Simulation summary

## FeRh4AuGa2 in #123, same cell size and shape as FeRh4CuGa2
r²SCAN results
net magnetic moment: 0.6 μB/atom

## Ge3Bi2Te6 in #160
HSE12 results
calculated band gap: 0.0 eV
expt.: Ge3Bi2Te6 (R-3m): band gap 0.24 eV (0 K)